First-principles data

We ran HSE06 on TaMo5 (Cmmm, No. 65) (5 GPa) and found that its lowest optical phonon frequency at Γ (imaginary shown as negative) is 167.9 cm⁻¹.
We ran r²SCAN on K2H2S (I4/mmm, No. 139) and found that its formation energy from the elements is -0.8 eV/atom.
We ran PBEsol on FeIrSi2 (P4/mmm, No. 123) and found that its average volume per atom is 12 A^3/atom.
We ran r²SCAN on ScIrCoAl (F-43m, No. 216) (remark: without LO-TO splitting) and found that its highest optical phonon frequency at Γ is 326 cm⁻¹.
When LaInC (P4/nmm, No. 129) (at the lattice parameters of LaInO) is calculated with rMS-RPBEl, the theoretical VBM–CBM gap is 0.0 eV.
When InTi3Ag2 (P4/mmm) is calculated with PBEsol+DMFT, the theoretical VBM–CBM gap is 0.0 eV.
We ran evGW0@r2SCAN on Ga2AlPAs2 (P3m1, No. 156) (+1.5% equibiaxial strain in (0001), other strain components zero) and found that its theoretical lowest direct bandgap is 2.005 eV.
We ran HSE06+D3(BJ) on W2CSe2 (R-3m, No. 166) and found that its lowest optical phonon frequency at Γ (imaginary shown as negative) is 112.9 cm⁻¹.